First-principles data

VFe2ZnN (P4/mmm) by DFT (r2SCAN) (remark: not the ground state) -> volume per atom 11.4 Å^3/atom
ScCdNi4 (F-43m) by mBEEF -> volume per atom 13.1 Å^3/atom
InAl2GaN2Sb2 (Pm) by PET-OMAD-S (machine-learned potential) -> volume per atom 19.4 Å^3/atom
Ni$_{2}$HfSi$_{2}$ (I4/mmm) by MACE-MPA-0 (machine-learned potential) -> volume per atom 13.6 Å^3/atom
ordered Cd$_{0.25}$Hg$_{0.75}$Te (I$\bar{4}$2m) by DFT (r2SCAN) -> volume per atom 35.4 Å^3/atom
AlAgF$_{6}$ (R$\bar{3}$) by SevenNet-0 (machine-learned potential) -> volume per atom 13.3 Å^3/atom
SnIn (P$\bar{6}$m2) by DFT (PBEsol) -> volume per atom 26.0 Å^3/atom
ordered Mg$_{0.5}$Zn$_{0.5}$O (Pmmn), (100) plane strained biaxially by -1.5% by DFT (LDA) -> volume per atom 9.0 Å^3/atom